[r2SCAN + T-matrix and Boltzmann transport] beta-Si3N4 in P63/m, No. 176, Al replacing Si, defect conc. 1E20/cm³, zero charge, 1 unpaired e⁻, directional avg. (remark: this method missed its lab check; leaves out scattering by the defect's spin or reorientation; this method makes the pure crystal's conductivity far too high; sensitive to a small gap between the defect's levels): lattice thermal conductivity (LTC) at T = 200 K = 187 W m-1 K-1, lattice thermal conductivity (LTC) at T = 400 K = 93.1 W m-1 K-1, lattice thermal conductivity (LTC) at T = 600 K = 62.4 W m-1 K-1
[r2SCAN + T-matrix and Boltzmann transport] AlN, Ti replacing Al, orientation-averaged, defect charge -1, spin moment 2 μ_B, concentration 1·10²⁰ cm⁻³, neglecting scattering by free electrons and holes (remark: this method missed its lab check on dopants that give free carriers; the defect's scattering is probably a little low; leaves out scattering by the defect's spin or reorientation): lattice thermal conductivity (LTC) at T = 200 K = 237 W m-1 K-1, lattice thermal conductivity (LTC) at T = 400 K = 120 W m-1 K-1, lattice thermal conductivity (LTC) at T = 600 K = 84.3 W m-1 K-1
[PBEsol (partly with r2SCAN force constants) + T-matrix and Boltzmann transport] C in Fd-3m, Zn on C's site, neutral, 2 unpaired electrons, 1e20 defects/cm³ (remark: the same calculation in r2SCAN missed its lab check; leaves out scattering by the defect's spin or reorientation; rough, as its spin state depends on the k-points): lattice thermal conductivity (LTC) at T = 200 K = 240 W m-1 K-1, lattice thermal conductivity (LTC) at T = 400 K = 321 W m-1 K-1, lattice thermal conductivity (LTC) at T = 600 K = 324 W m-1 K-1
[r2SCAN + T-matrix and Boltzmann transport] MgO in Fm-3m, Cr on Mg's site, neutral, 4 unpaired electrons, 1e20 defects/cm³ (remark: this method missed its lab check; leaves out scattering by the defect's spin or reorientation; may not be converged in the phonon mesh): lattice thermal conductivity (LTC) at T = 200 K = 57.9 W m-1 K-1, lattice thermal conductivity (LTC) at T = 400 K = 31.3 W m-1 K-1, lattice thermal conductivity (LTC) at T = 600 K = 20.6 W m-1 K-1
[r2SCAN + T-matrix and Boltzmann transport] 4H-SiC in P63mc, No. 186, K replacing C, 4H structure, defect on C_h with net charge +1 and 2 unpaired electrons, carrier scattering not included, 1e20 defects per cm³, mean over crystal directions (remark: this method missed its lab check on dopants that give free carriers; the defect's scattering is probably a little low; leaves out scattering by the defect's spin or reorientation): lattice thermal conductivity (LTC) at T = 200 K = 284 W m-1 K-1, lattice thermal conductivity (LTC) at T = 400 K = 128 W m-1 K-1, lattice thermal conductivity (LTC) at T = 600 K = 88.1 W m-1 K-1